Formula & Case & Functional & Remark & Ground-state q$_{Bader}$(Hf) [e] & Bader charge on core-ionised Hf, counting the hole's positive charge [e] \\
\hline
OH-terminated amorphous HfO$_2$ (6.7 OH nm⁻²) & surface Hf atom (bonded to 6 O, and to O of the adsorbate; 3.2 Å below the adsorbate-free surface's top heavy atom) beside reacted HCOOH (split into CHO2 (on Hf) and H (on O)), coverage = 0.84/nm2 & r2SCAN on r2SCAN+rVV10 geometries & one small patch, and a learned potential made the glass; other products may be lower & 2.65 & 2.80 \\